First-principles data

Ni3Ag2Cu7 (space group #115) by DFT (PBEsol) -> E_form 0.10 eV per atom
Zn2Cd2SeTe3 (space group R3m) by SCAN -> theoretical minimum vertical band gap 0.870 eV
ordered Sn0.375Si0.625 (space group #15), -3.6% [100] uniaxial strain, lateral dimensions fixed by DFT-LDA (remark: doubtful: the gap is so narrow that the bands may be inverted) -> mh* (harmonic average over directions) 0.174 m₀
Al3As2Sb (space group #156), under uniaxial strain of +0.75% in the [0001] direction by GW (G0W0@PBE) -> theoretical minimum vertical band gap 1.267 eV